{"formula": "GaAl3N4", "sg": "Pm", "case": "Pm ordered phase, 33% dissimilar pairs", "xc": "DFT (PBE)", "volumetric mass density [g/cm³]": 3.931, "average nearest-neighbor distance [Å]": 1.909, "a-axis length [Å]": 5.082, "b lattice parameter [Å]": 3.150, "c-axis lattice parameter [Å]": 10.91, "∠(a, c) of the conventional cell [deg]": 90.03}
{"formula": "K4CuAs2", "sg": "R-3m", "xc": "DFT (PBEsol)", "volumetric mass density [g/cm³]": 2.533, "average nearest-neighbor distance [Å]": 2.892, "a-axis length [Å]": 5.584, "c-axis lattice parameter [Å]": 26.94, "⟨d⟩ from the Cu site to its 2 NNs [Å]": 2.245}
{"formula": "NiNbSi2", "sg": "Pmmm", "xc": "DFT (PBEsol)", "volumetric mass density [g/cm³]": 6.554, "average nearest-neighbor distance [Å]": 2.530, "a-axis length [Å]": 3.472, "b lattice parameter [Å]": 3.681, "c-axis lattice parameter [Å]": 4.119, "⟨d⟩ from the Ni site to its 12 NNs [Å]": 2.662}
{"formula": "GeBiInSe4", "sg": "I-4m2", "xc": "DFT (PBE)", "volumetric mass density [g/cm³]": 6.303, "average nearest-neighbor distance [Å]": 2.833, "a-axis length [Å]": 5.788, "c-axis lattice parameter [Å]": 11.20, "⟨d⟩ from the In site to its 6 NNs [Å]": 2.854}
{"formula": "PdPt3O3Te", "sg": "Pm", "xc": "DFT (PBEsol)", "volumetric mass density [g/cm³]": 11.64, "average nearest-neighbor distance [Å]": 2.114, "a-axis length [Å]": 5.846, "b lattice parameter [Å]": 3.265, "c-axis lattice parameter [Å]": 6.486, "∠(a, c) of the conventional cell [deg]": 91.81}
{"formula": "Sc2AlN3", "sg": "R3", "xc": "DFT (PBE)", "volumetric mass density [g/cm³]": 3.494, "average nearest-neighbor distance [Å]": 1.998, "a-axis length [Å]": 6.134, "c-axis lattice parameter [Å]": 13.91, "⟨d⟩ from the Sc site to its 4 NNs [Å]": 2.117}
{"formula": "tungsten disilicide", "sg": "P6/mmm", "xc": "DFT (PBEsol)", "volumetric mass density [g/cm³]": 9.622, "average nearest-neighbor distance [Å]": 2.517, "a-axis length [Å]": 4.311, "c-axis lattice parameter [Å]": 2.574, "shortest W–X distance (X any atom) [Å]": 2.574, "experiment": "WSi2 (MoSi2 type (C11b), I4/mmm): density 9.75 g/cm³ (X-ray density)"}
{"formula": "Ge5S7Se3", "sg": "P3m1", "xc": "PBE+D3(BJ)", "volumetric mass density [g/cm³]": 4.510, "average nearest-neighbor distance [Å]": 2.460, "a-axis length [Å]": 3.465, "c-axis lattice parameter [Å]": 29.19, "⟨d⟩ from the Ge site to its 6 NNs [Å]": 2.463}